DFT results

According to PBEsol on HSE06 geometries, Cr at the B position ($\mathrm{Cr_{B}}$) in zincblende BN (+1 charge state, spin-1, nearly tetrahedral (T$_{d}$)) has a net spin on all the B atoms of 0.16 electrons, a net spin on all the Cr atoms of 1.84 electrons and a net spin on all the N atoms of 0.01 electrons.
At the DD-PBE0 on HSE06 geometries level, the B-Mg pair ($\mathrm{B_{C}}$–$\mathrm{Mg_{Si}}$) in 4H-SiC [P6$_{3}$mc] (4H polytype, -2 charge state, spin-1/2, both on k sites (C and Si), roughly C3v symmetry) shows a net spin on all the B atoms of 0.52 electrons, a net spin on all the C atoms of 0.25 electrons, a net spin on all the Mg atoms of 0.11 electrons and a net spin on all the Si atoms of 0.13 electrons.